Calculated properties

Q: What does r2SCAN meta-GGA give for LiB6C (Amm2)?
A: The calculated Eg (direct) is 1.55 eV.

Q: What does HSE06 hybrid DFT give for Np2CmO6 (P-3m1)?
A: The calculated Eg (direct) is 0.73 eV.

Q: What does r2SCAN+U give for Mg3V2Si4O14 (C2/c)?
A: The calculated Eg (direct) is 1.43 eV.

Q: What does HSE06 hybrid DFT give for Rb3La2AcSe6 (C2/m)?
A: The calculated Eg (direct) is 3.29 eV, the calculated electronic band gap Eg with SOC included is 2.93 eV and the calculated direct gap Eg,dir with spin-orbit coupling included is 3.22 eV.